the reaction 13 Al(CH3CH(CH2)CH3)3(g) + 3 TiCl4(g) → Ti3Al(s) + 12 Al(CH3CH(CH2)CH3)2Cl(g) + 15/2 CH3CH(CH3)CH3(g) + 15/2 CH3C(CH2)CH3(g) was studied in rev-vdW-DF2 (remark: this method missed its lab check, putting depositions too far uphill), where its ΔEel for the reaction equals -1.18 eV, its ΔrG at 200 °C, pi = 1 bar for every gas equals -10.19 eV, its ΔrG at 300 °C, pi = 1 bar for every gas equals -11.99 eV and its ΔrG at 400 °C, pi = 1 bar for every gas equals -13.76 eV.
the reaction 3 RuSi(s) + RuH2(PF3)4(g) → 4 RuP(s) + 3 SiF4(g) + H2(g) was studied in rev-vdW-DF2 (remark: this method missed its lab check, putting depositions too far uphill), where its ΔEel for the reaction equals -8.79 eV, its ΔrG at 200 °C, pi = 1 bar for every gas equals -10.85 eV, its ΔrG at 300 °C, pi = 1 bar for every gas equals -11.24 eV and its ΔrG at 400 °C, pi = 1 bar for every gas equals -11.63 eV.
Within r2SCAN+rVV10//rev-vdW-DF2, the reaction 1/2 [NiCl2]2(g) + 5/4 Si2H6(g) → NiSi2(s) + 1/2 SiCl4(g) + 15/4 H2(g) (remark: this method missed its lab check, putting depositions too far uphill) is found to have a ΔEel for the reaction of -3.77 eV, a ΔrG at 200 °C, pi = 1 bar for every gas of -4.79 eV, a ΔrG at 300 °C, pi = 1 bar for every gas of -4.97 eV and a ΔrG at 400 °C, pi = 1 bar for every gas of -5.17 eV.
the reaction Mo(N(CH3)2)4(g) + 4 CH3OH(g) → Mo(s) + 4 HCN(g) + 4 CO(g) + 12 H2(g) + 4 CH3(g) was studied in rev-vdW-DF2 (remark: this method missed its lab check, putting depositions too far uphill), where its ΔEel for the reaction equals 19.79 eV, its ΔrG at 200 °C, pi = 1 bar for every gas equals 3.84 eV, its ΔrG at 300 °C, pi = 1 bar for every gas equals 1.23 eV and its ΔrG at 400 °C, pi = 1 bar for every gas equals -1.40 eV.